First-principles data

* tetragonal Cu$_{16}$B$_{15}$AsSe$_{32}$ (I$\bar{4}$): r2SCANh density 5.67 g/cm^3, energy relative to competing phases 37 meV atom⁻¹